According to rev-vdW-DF2, Al(C2H5)3* → Al(C2H5)2* + C2H5* on D0₂₃ ZrAl3(110) (Al-terminated) (remark: this method missed its lab check; it probably has a faster way to split; the saddle is mainly another motion than the bond's breaking; a reactant or product has no intact minimum; further bonds break past the saddle) has an activation barrier from the adsorbed reactant of 0.05 eV and an energy of the transition state relative to the gas-phase reactant of -1.32 eV.
At the RPBE//rev-vdW-DF2 level, the reaction CH2C(O)CHC(O)O* → CHC(O)CHC(O)O* + H* on Rh(100) shows an activation barrier from the adsorbed reactant of 0.80 eV.
According to optB88-vdW//rev-vdW-DF2, the reaction TiCp2* → Ti(Cp)* + (Cp)* on Si/Ti-terminated C54-TiSi2(131) (axes a < b < c) (remark: the same calculation in rev-vdW-DF2 missed its lab check; an adsorbate's ring lies on the surface, and has nearly left its metal) has an activation barrier from the adsorbed reactant of 0.69 eV.
According to rev-vdW-DF2, CH3C(O)CHC(CH2)O ligand transfer from adsorbed Mo(CH3C(O)CHC(CH2)O)(acac) to the Mo(111) surface leaving adsorbed Mo(acac) (acac: acetylacetonate) (remark: this method missed its lab check; close to its periodic image, so may depend on the cell's size; the barrier may be far too high, as the path may not begin at the reactant's lowest pose) has an activation barrier from the adsorbed reactant of 0.65 eV.
According to rev-vdW-DF2, the decomposition of adsorbed SiH3N(C(CH3)(NCH(CH3)2))(CH(CH3)2) to adsorbed SiH2N(C(CH3)(NCH(CH3)2))(CH(CH3)2) and an adsorbed hydrogen atom on the silicon-terminated (111) surface of CoSi2 (remark: this method missed its lab check; a lower, chelated state may have been missed) has an activation barrier from the adsorbed reactant of 0.46 eV.
At the RPBE//rev-vdW-DF2 level, the decomposition of Al(CH3)2(Cp)* into Al(CH3)2* and (Cp)* on Al/Rh-terminated RhAl(110) (remark: an adsorbate's ring lies on the surface, and has nearly left its metal; only an estimate, as no saddle converged) shows an activation barrier from the adsorbed reactant of 0.13 eV.
At the optB88-vdW//rev-vdW-DF2 level, the reaction Ni(PF3)* → Ni* + PF3* on Al-terminated NiAl(100) (remark: the same calculation in rev-vdW-DF2 missed its lab check; only an estimate, as no saddle converged) shows an activation barrier from the adsorbed reactant of 1.13 eV.
At the rev-vdW-DF2 level, the reaction SiH* → H* + Si* on Si-terminated Mo3Si(110) precovered with 5.9 O per nm² (1.35 nm² surface supercell) (remark: this method missed its lab check on clean surfaces' barriers; the layer rearranges into a higher form than its reference, and a lower one may exist) shows an activation barrier from the adsorbed reactant of 0.47 eV, a reverse activation barrier from the separately adsorbed products of 0.35 eV and an energy of the transition state less that on the clean surface, both relative to the gas of 0.35 eV.
According to RPBE//rev-vdW-DF2, the reaction CH3C(O)CHC(CH2)O* → CH3C(O)CHCCH2* + O* on Si-terminated IrSi(011) (axes b < a < c) precovered with 15.3 Si per nm² (1.57 nm² surface supercell) (remark: the surface itself rearranges; an adsorbed state may be short-lived; the barrier may be too high, as the path starts above the reactants' lowest state; the layer is metastable) has an activation barrier from the adsorbed reactant of 1.27 eV.
According to r2SCAN+rVV10//rev-vdW-DF2, the reaction Pt(C2H5)F5* → PtF5* + C2H5* on Pt(111) (remark: the same calculation in rev-vdW-DF2 missed its lab check; only an estimate, as no saddle converged) has an activation barrier from the adsorbed reactant of 1.83 eV.
According to r2SCAN+rVV10//rev-vdW-DF2, the surface reaction CH3CH(CH3)OH* → CH3CH(CH3)O* + H* over Ru(0001) at a chd coverage of 1.9 per nm² (1.59 nm² cell, chd: 1,3-cyclohexadiene) (remark: the same calculation in rev-vdW-DF2 missed its lab check on clean surfaces' barriers) has an activation barrier from the adsorbed reactant of 0.33 eV.
According to rev-vdW-DF2, the reaction cyclo[CCHCHCHCH]* → CHCHCHCHC* on Al/Cu-terminated θ-CuAl2(101) (remark: this method missed its lab check) has an activation barrier from the adsorbed reactant of 1.66 eV.
According to r2SCAN+rVV10//rev-vdW-DF2, the reaction C6H6* → cyclo[CCHCHCHCHCH]* + H* on Mo/Si-terminated tetragonal MoSi2(110) (remark: the same calculation in rev-vdW-DF2 missed its lab check) has an activation barrier from the adsorbed reactant of 0.80 eV and an energy of the transition state relative to the gas-phase reactant of -0.01 eV.
According to optB88-vdW//rev-vdW-DF2, Mo(CO)5* dissociation to Mo(CO)4* + CO* on Mo5Si3(110)-Si (remark: the same calculation in rev-vdW-DF2 missed its lab check; a ligand is bound by another atom than usual) has an activation barrier from the adsorbed reactant of 0.69 eV.
According to RPBE//rev-vdW-DF2, the elementary step CH2NH2* → CH2NH* + H* at the Si/Ti-terminated (0001) surface of Ti5Si3 (remark: the program warned about an electronic state) has an activation barrier from the adsorbed reactant of 1.31 eV.
At the RPBE//rev-vdW-DF2 level, the reaction TaCp(CO)4* → Ta(cyclo[CCHCHCHCH])(CO)4* + H* on N-terminated ε-TaN(10-11) (remark: a lower path, on which other bonds change too, may exist) shows an activation barrier from the adsorbed reactant of 0.52 eV and an energy of the transition state relative to the gas-phase reactant of -0.66 eV.
According to rev-vdW-DF2, the reaction AlH2(EtCp)* → AlH2* + (EtCp)* on Al-terminated Ni2Al3(10-11) (remark: this method missed its lab check; an adsorbate's ring lies on the surface, and has nearly left its metal) has an activation barrier from the adsorbed reactant of 0.49 eV.
According to rev-vdW-DF2, the splitting of surface-bound WOCl4 into adsorbed WOCl3 and one chlorine adatom on the silicon-terminated (112) face of tetragonal WSi2 precovered with 12.1 oxygen atoms per square nanometer (1.24 nm² surface supercell) (remark: this method missed its lab check on clean surfaces' barriers; the surface itself rearranges; it may split as it lands; the barrier may be far too high, as the path may not begin at the reactant's lowest pose; the layer rearranges into a higher form than its reference, and a lower one may exist; may include a further rebuilding of the surface; a lower path, on which other bonds change too, may exist) has an activation barrier from the adsorbed reactant of 1.54 eV.
According to r2SCAN+rVV10//rev-vdW-DF2, the reaction Ir(acac)(CO)2* → Ir(CH3C(O)CC(CH3)O)(CO)2* + H* on Ir(211) precovered with 4.4 Al per nm² (1.82 nm² cell, acac: acetylacetonate) (remark: the same calculation in rev-vdW-DF2 missed its lab check on clean surfaces' barriers; an adsorbed state may be short-lived; only an estimate, as no saddle converged) has an activation barrier from the adsorbed reactant of 0.03 eV.
At the RPBE//rev-vdW-DF2 level, the reaction SiClCH3* → SiCH3* + Cl* on Si-terminated HfSi(210) (axes b < c < a) (remark: the saddle has no imaginary mode on a rigid slab; the top lies below the separated reactants or products) shows an activation barrier from the adsorbed reactant of 0.06 eV.
According to rev-vdW-DF2, the dissociation step *CHCCHCHCHC → *CHCCH + *CHCHC on the (100) facet of TiN terminated by both N and Ti (remark: this method missed its lab check) has an activation barrier from the adsorbed reactant of 1.58 eV.
At the rev-vdW-DF2 level, the step Al(CH3CH(CH2)CH3)F2* → AlF2* + CH3CH(CH2)CH3* on the Al/Ru-terminated RuAl(110) surface (remark: this method missed its lab check) shows an activation barrier from the adsorbed reactant of 0.11 eV and an energy of the transition state relative to the gas-phase reactant of -1.79 eV.
At the rev-vdW-DF2 level, the reaction SiH3Cl* → SiH2Cl* + H* on Co/Si-terminated CoSi(100) precovered with 3.4 CH2CHCH2 per nm² (1.17 nm² cell) (remark: this method missed its lab check on clean surfaces' barriers; the layer rearranges into a higher form than its reference, and a lower one may exist; it may split as it lands) shows an activation barrier from the adsorbed reactant of 0.16 eV.
At the RPBE//rev-vdW-DF2 level, the elementary step SiCl3OCH3* → SiCl2OCH3* + Cl* on the Si-terminated ZrSi2(021) surface, axes c < a < b (remark: an adsorbed state has a lower form, perhaps behind a barrier; the saddle is mainly another motion than the bond's breaking; the reactant is unbound in this method, so this means little) shows an activation barrier from the adsorbed reactant of 0.71 eV.
At the rev-vdW-DF2 level, Ni(CH2CHCH2)2* dissociation to Ni(CH2CHCH2)(CH2CHCH)* and H* on NiSi(010) with mixed Ni/Si termination (indexed with b < a < c) (remark: this method missed its lab check) shows an activation barrier from the adsorbed reactant of 1.05 eV and an energy of the transition state relative to the gas-phase reactant of -2.38 eV.
According to optB88-vdW//rev-vdW-DF2, AlHI* → AlH* + I*, Al/Cu-terminated η2-CuAl(001), axes b < c < a (remark: the same calculation in rev-vdW-DF2 missed its lab check) has an activation barrier from the adsorbed reactant of 0.25 eV.
According to RPBE//rev-vdW-DF2, TaI5* dissociation into TaI4* and I* on Al-terminated Al3Ta(110) with 17.2 preadsorbed H atoms per nm² (1.4 nm² surface supercell) (remark: the surface itself rearranges; it may split as it lands; the search may have missed a lower arrangement of the layer; may include a further rebuilding of the surface) has an activation barrier from the adsorbed reactant of 0.14 eV.
At the optB88-vdW//rev-vdW-DF2 level, the surface reaction Si3H8* → SiH3SiHSiH3* + H* over MnP-structured RhSi(011), Si-terminated, axes b < a < c, with a preadsorbed F density of 10.1 per nm² (1.58 nm² surface supercell) (remark: the same calculation in rev-vdW-DF2 missed its lab check on clean surfaces' barriers; the surface itself rearranges; the layer rearranges into a lower form than its reference; the layer has a lower arrangement that the search missed; counts from the reactant's rearranged layer; the top may be too high, as its layer is in a higher form than the reactant's; may include a further rebuilding of the surface; DFT didn't follow the whole path) shows an activation barrier from the adsorbed reactant of 0.37 eV.
According to RPBE//rev-vdW-DF2, the reaction Al(CH3)3* → Al(CH3)2* + CH3* on Al/Co-terminated CoAl(110) precovered with 6.6 CH3 per nm² (0.91 nm² cell) (remark: the layer rearranges into a higher form than its reference, and a lower one may exist; only an estimate, as no saddle converged; DFT didn't follow the whole path; the reactant is unbound in this method, so this means little) has an activation barrier from the adsorbed reactant of 3.05 eV.